Computed values

CdK₄P₂ in R3̄m, #166; r2SCAN+rVV10; net magnetic moment μ 0.00 μB per atom